Computed values

formula; system; method; remark; 2D stress along the metal-oxygen chain axis (positive if tensile) [N/m]; 2D stress along the halogen-bridged axis (positive if tensile) [N/m]
single NbOBr2 sheet adopting the NbOI2 crystal structure; biaxial strain: +4%, starting geometry for relaxation: polar; DFT (r2SCAN); not checked against measurements; 2.95; 2.77
monolayer NbOI2 in the NbOI2-type structure; at +2% strain along the metal-oxygen chain axis with the other axis held, relaxed from a polar start; DFT-PBEsol; not checked against measurements; 1.57; 0.11